Computed values

Calculations on the second saddle point along the reaction path for Si–O bond rupture by HF in water-solvated Si(OSiH3)F2-OSiH3 (cluster model for SiO2) (2 further explicit waters, etchant at 1 mol/L, associative path; at this point: H transfer) with B3LYP-D4/C-PCM yield a length of the Si–O bond to the leaving group of 1.813 Å and an abs(ν_imag) of 542 1/cm.

With B3LYP-D4/C-PCM, we obtain for the second transition state in the aqueous cleavage of the Si-O bond of Si(OSiH3)2(OH)-OSiH3 (a cluster model of SiO2) by F⁻ (3 further explicit waters, etchant at 1 mol/L, associative path; at this point: Si-O breaks) a length of the Si–O bond to the leaving group of 2.392 Å and an abs(ν_imag) of 168 1/cm.